We ran DD-r²SCAN on the magnesium–beryllium complex (Mg<sub>Si</sub>–Be<sub>Si</sub>) in 4H-SiC (h-site Si next to h-site Si, N↑ − N↓ equivalent to 2 μB with defect charge 0 and 1 μB with defect charge -1, not the ground-state form but a metastable one at charge -1) (remark: the spin is unsure; such values missed their lab check) and found that its 0 K emission peak width (FWHM) for capture of a VBM hole by the -1 charge state is 0.35 eV. When a substitutional carbon impurity at the oxygen site in corundum (Al<sub>2</sub>O<sub>3</sub>) (total spin moment of 1 μB in the +3 charge state and 0 μB in the +2 charge state) is calculated with r2SCAN meta-GGA (remark: it has rearranged away from the named sites; such values missed their lab check), the emission bandwidth at 0 K for electron capture by a center of charge +3 is 0.85 eV. When the lanthanum–carbon complex (La<sub>Hf</sub>–C<sub>O</sub>) in baddeleyite-type HfO<sub>2</sub> (O site, CN = 3 (Hf), d<sub>avg</sub> = 2.08 Å, M = 1 μB (q = +2), 2 μB (q = +1), metastable at q = +2) is calculated with HISS (remark: it has rearranged away from the named sites; one charge is never the lowest (negative U); such values missed their lab check), the emission bandwidth at 0 K for electron capture by a center of charge +2 is 0.61 eV. When the vacancy–calcium complex (Vac<sub>Ga</sub>–Ca<sub>Ga</sub>) in GaN (total spin moment of 0 μB in the 0 charge state and 1 μB in the -1 charge state) is calculated with DD-r²SCAN (remark: a lower electronic state was found; such values missed their lab check), the emission bandwidth at 0 K for electron capture by a center of charge 0 is 0.51 eV and the 0 K emission peak width (FWHM) for capture of a VBM hole by the -1 charge state is 0.48 eV.